Computed values

- VHfS2Te2, sheet: DFT (PBEsol) work function 5.0 eV